Simulation summary

We ran r²SCAN on a slab model of the (001) surface of Cr1 P4 (~11 Å thick) (remark: doubtful) and found that its density of states within about 0.2 eV of the Fermi energy is 0.195 states/eV per atom, its DOS spin polarization near EF is -3.80 % and its maximum atom-resolved spin moment is 2.157 Bohr magnetons.